PBE run on SnHfS4(1 1 0) in Imma, 5.2 Å thin film finished: ionization energy = 6.02 eV
MACE-MPA-0 (machine-learned potential) run on HfZrO4 in P-4m2, neutral O vacancy (next to 2 Zr), 24-atom cell, from the pure elements finished: formation energy = 5.68 eV
PBEsol run on KRbSe3 in P1, point defect Te_Se (site 2 of 4), 1/18 substitution finished: theoretical widest gap near the Fermi level = 0.615 eV, theoretical gap between filled and empty levels = 0.615 eV
PBE run on SnGe4Se2Te3 in Cm, (010) surface, 4.1 Å film (remark: doubtful: it includes the strain energy of another functional's geometry) finished: surface energy = 0.14 J/m²
GLLB-SC run on Mg2PCl in P-6m2 finished: electron effective mass = 0.37 electron masses
LDA run on Ga3Zr in C2/m, point defect H_i^{0}, 32-site supercell, μ_Zr at the Zr-rich limit (remark: doubtful: it includes the strain energy of another functional's geometry) finished: formation energy = 0.07 eV
LAK run on BST50 in P4mm, point defect V_Ti^{0} (6-fold site), supercell of 40 atoms finished: largest spin moment on one atom = 0.404 μB
optB88-vdW run on Sc2SeTe2 in R-3m, sheet, 2 layers finished: electron affinity = 5.17 eV
r2SCAN run on B2 LuAu in Pm-3m, (110) surface, 20.0 Å film finished: work function = 3.66 eV
PBE run on NbTa4C5(1 0 0) in C2/m, 9.1 Å thin film finished: density of states within about 0.2 eV of the Fermi level = 0.308 states/eV per atom
PBE run on CdHgIr2O6 in Amm2 finished: mean distance from Hg to its 8 nearest neighbours = 2.618 Å
PBE run on NbCrC2, (11-20)-oriented film, with a thickness of about 7 Å, orientation given in the ordered crystal's own axes (remark: doubtful) finished: work function = 3.84 eV
PBE run on Li4AgCuSb2 in R3m, (11-20) surface, 4.6 Å film finished: mean distance to the nearest neighbour = 2.636 Å, distance between the film's outermost nuclei = 2.995 Å, shortest distance between two atoms = 2.555 Å
PBE+D3(BJ) run on MoWSe2Te2 in Pm, free-standing 2D crystal, N = 2 layers (remark: doubtful) finished: electron affinity = 3.77 eV
r2SCAN run on AlGaIn2N4 in P3m1, point defect V_In^{0} (site 1 of 2), supercell of 32 atoms finished: net spin moment of the cell = 3 μB, largest spin moment on one atom = 0.650 μB
LDA run on Ge5SiAsP5, free-standing 2D crystal (remark: doubtful) finished: ionization energy = 5.87 eV
HSE06 run on hexagonal PrH3O3 finished: magnetic moment = 0.29 μB per atom
PBE run on NiZnSb in F-43m, (110) surface, 6.2 Å film finished: work function = 4.35 eV
MACE-MPA-0 (machine-learned potential) run on NbTaLi2O6 in R3, point defect V_Ta^{0}, 40-atom supercell, referenced to the pure elements finished: formation energy = 17.28 eV
PBE run on ZrTiInN in P-6m2, Pb substituting for In (next to 6 In and 6 Ti), 1 in 8 finished: substitution energy = 0.57 eV
r2SCAN run on AgRbCsSbCl6 in F-43m finished: electron effective mass = 0.36 electron masses
PBEsol run on GaIn3Te4(1 0 0) in I-42m, 8.3 Å thin film finished: mean distance to the nearest neighbour = 2.841 Å, distance between the film's outermost nuclei = 7.119 Å, shortest distance between two atoms = 2.627 Å
WC run on Mg4GeSiO8 in P3m1, point defect V_O^{0} (site 4 of 4), supercell of 28 atoms finished: theoretical widest gap near the Fermi level = 2.701 eV, theoretical gap between filled and empty levels = 2.701 eV
rVV10 run on Mo2Te3S in Cm, sheet, 3 layers (remark: doubtful) finished: electron affinity = 3.87 eV